Calculated properties

InAuCuBi [#156]; rev-vdW-DF2; calculated band gap E_g 0.0 eV
VS2 [#63]; HSE06+D3(BJ); largest on-site spin moment 1.076 μ_B
Cd5OS4 [#119], substitutional tellurium on the sulfur site (site 2 of 2), site fraction 1/12; DD-r²SCANH; calculated widest band gap in the vicinity of the Fermi level 1.987 eV; calculated HOMO-LUMO gap 1.987 eV
Al4CO4 [Cmc21], S substituting for O (site 2 of 3), 3.12% S; DFT (PBEsol); calculated widest band gap in the vicinity of the Fermi level 2.732 eV; calculated HOMO-LUMO gap 2.732 eV
BeCN2 [I-42d], (110) surface, 5.4 Å film; HSE06 hybrid DFT; ionization potential (IP) 7.4 eV
Ti3VGe4Si4 [#5]; DFT (PBEsol); electronic DOS in a window of about ±0.4 eV centered on the Fermi energy 0.344 states/eV per atom
ScHfSn [P4/nmm], (100) surface, 12.5 Å film; r2SCAN meta-GGA; vacuum work function 3.8 eV
HfAg4Au4 [Cm]; MACE-MPA-0 (machine-learned potential); G_VRH 26.08 GPa; Young's modulus E in the Hill approximation 72.09 GPa; maximum phonon frequency at Γ (simulation cell) 134.1 cm-1; enthalpy of mixing ΔH_mix from the I4/mmm end members HfAu8 and HfAg8 -55.98 meV/atom; isotropic Poisson ratio (VRH) 0.382; polycrystalline longitudinal sound velocity 3.108 km s⁻¹
SrCu2As2 [#129], (100) face, film 8.5 angstroms in thickness; r²SCAN+SOC (remark: doubtful: it includes the strain energy of another functional's geometry); surface energy 0.8 J m⁻²
CaIn2Ir4Ge4 [#121], (001) face, film 13.1 angstroms in thickness; r²SCAN+D3(BJ); electronic DOS in a window of about ±0.2 eV centered on the Fermi energy 0.405 states/eV per atom
Ti5Co6Cu [#71]; BEEF-vdW; electronic DOS in a window of about ±0.4 eV centered on the Fermi energy 0.940 states/eV per atom
HgZnS2 [Pmc21], (010) surface, 13.8 Å film; HSEsol; ionization potential (IP) 6.3 eV